## trigonal Hg$_4$S$_2$SeTe [P3m1]
DFT (PBEsol) results
remark: doubtful
⟨d$_{NN}$⟩: 2.601 angstrom
lattice parameter c: 14.18 angstrom